Compound; Space group; Case; Functional; Remark; Result
tetragonal HfSnO4; P-421m, #113; gallium substitutional on tin, substitution level 1/4; AM05; doubtful; "net spin moment of the cell 0.001 μB; largest spin moment on one atom 0.000 μB"
rhombohedral HfTi7C4N4; R3m, #160; iron substitutional on titanium (site 4 of 7), with 14.3% iron; hybrid DFT (HSE06); -; "net spin moment of the cell 1.024 μB; largest spin moment on one atom 1.198 μB"
cubic ThCoSb; F-43m, #216; neutral thorium monovacancy, 48 atoms per supercell; DFT-PBEsol; -; "net spin moment of the cell 4 μB; largest spin moment on one atom 0.875 μB"
tetragonal ThNAt; P4/nmm, #129; neutral interstitial hydrogen atom, 24 atoms per supercell; rVV10; -; net spin moment of the cell 1 μB
akimotoite (MgSiO3); R-3; Br substituting for O, 2.38% Br; DFT-PBEsol; doubtful: the cell isn't fully relaxed; "net spin moment of the cell 1 μB; largest spin moment on one atom 0.174 μB"
Hf2SnS5Se; -; vanadium substitutional on hafnium (next to 6 S) in a sheet, substitution level 1/6; DFT (LDA); -; "net spin moment of the cell 1.001 μB; largest spin moment on one atom 0.888 μB"
orthorhombic germanium monoselenide; -; cobalt substitutional on germanium, substitution level 1/16; SOGGA11; -; "net spin moment of the cell 2.954 μB; largest spin moment on one atom 2.132 μB"
rhombohedral CsNaTlBi; R3m, #160; tin substitutional on bismuth, substitution level 1/8; r²SCAN+D3(BJ)-ATM; doubtful: the moment doesn't fit the electron count, so bands are partly filled on this k-mesh; "net spin moment of the cell 0.818 μB; largest spin moment on one atom 0.221 μB"
trigonal Al6N5P; P31m, #157; neutral nitrogen monovacancy (site 2 of 2), 36 atoms per supercell; TASK; -; "net spin moment of the cell 0.997 μB; largest spin moment on one atom 0.127 μB"
nevskite (bismuth monoselenide); -; cadmium substitutional on bismuth (site 2 of 3), substitution level 1/18; HSE06+D3(BJ); doubtful; "net spin moment of the cell 0.000 μB; largest spin moment on one atom 0.000 μB"
hexagonal Na3Ca3InP4; P63mc, #186; neutral phosphorus monovacancy (4-fold site), 44 atoms per supercell; optB88-vdW; doubtful: the moment doesn't fit the electron count, so bands are partly filled on this k-mesh; "net spin moment of the cell 0.666 μB; largest spin moment on one atom 0.069 μB"
BaCoSe2O8; R-3; neutral F interstitial, 36-atom cell; optPBE-vdW; -; "net spin moment of the cell 10 μB; largest spin moment on one atom 2.791 μB"
trigonal In8P3As5; P3m1, #156; neutral arsenic monovacancy (site 4 of 5), 48 atoms per supercell; hybrid DFT (HSE06); doubtful; net spin moment of the cell 1 μB
CuI; -; neutral I-on-Cu antisite in a sheet, 36-atom cell; DFT (r2SCAN); doubtful: the moment doesn't fit the electron count, so bands are partly filled on this k-mesh; "net spin moment of the cell 1.006 μB; largest spin moment on one atom 0.552 μB"
trigonal Hg3Zn5S5Se3; P3m1, #156; iodine substitutional on selenium (next to 4 Hg), substitution level 1/9; hybrid DFT (HSE06); doubtful; "net spin moment of the cell 0.500 μB; largest spin moment on one atom 0.038 μB"
ZnAl2O4 spinel; Fd-3m; Au substituting for Al, 1 in 16; DFT (LDA); -; "net spin moment of the cell 2 μB; largest spin moment on one atom 0.832 μB"